[r2SCAN+rVV10] NH2/H-terminated Si(100)-(2×1) (one of each per dimer, all NH2 on the same side of the dimer row), band of the antisymmetric deformation of CH3 bonded to Si (6 modes per cell) at the reacting site after the step N-H* + SiMe3(NMe2) → N-SiMe3* + HNMe2, 1.2 nm² cell (remark: the product may have lower forms): ω_harm (lowest mode of the band) = 1430 1/cm, highest harmonic normal-mode frequency within the band = 1454 1/cm, harmonic wavenumber for polarization perpendicular to the surface = 1447 1/cm, IR frequency in the harmonic approximation, with the E-field along the surface = 1440 1/cm
[r2SCAN+rVV10] α-cristobalite SiO2(101) with 4.9 single silanols per nm², band of the bend of OH bonded to Si (2 modes per cell) at the reacting site after the step O-H* + Si(nPr)Cl3 → O-Si(nPr)Cl2* + HCl, 1.6 nm² cell (remark: such values missed their lab check in r2SCAN+rVV10; the product may have lower forms; less sure, as it couples to atoms that were held): ω_harm (lowest mode of the band) = 843 1/cm, highest harmonic normal-mode frequency within the band = 860 1/cm